First-principles data

Compound  Symmetry  System  Functional  Result
Zn₄₇Cr₁₅Zr₂N₆₄  #8  -  DFT-r2SCAN  formation energy -0.31 eV/atom
Bi₂MgTe₄  #227  (211) surface  r²SCAN+rVV10  surface energy 0.41 J/m2